rev-vdW-DF2 run on reaction Ir(C2H4)2(Cp)* → Ir(C2H4)(Cp)* + C2H4* on Ir(111) precovered with 5.0 O per nm², 1.61 nm² cell finished: Ir-C distance in the transition state (breaking bond) = 3.36 Å, magnitude of the transition state's imaginary frequency (rigid slab) = 43 cm-1, net Bader charge on the adsorbate in the transition state = 0.16 e, zero-point correction to the forward barrier = -0.14 eV